Computed values

orthorhombic Al₂Ni₃Y [Cmmm], using the YNi₃Ga₂ cell parameters by r2SCAN-L -> density of states within about 0.2 eV of the Fermi level 0.749 states/eV per atom
cubic FeMoV₂ [Fm3̄m] by HSE06 (remark: doubtful) -> mean Fermi velocity 3.548 10⁵ m/s
rhombohedral ScRbTe₂ [R3̄m] by HLE17 -> hole mass (harmonic mean over directions) 0.393 m_e
tetragonal AuAg₂SbTe₄ [I4̄2m] by HSE06 -> calculated band gap 0.00 eV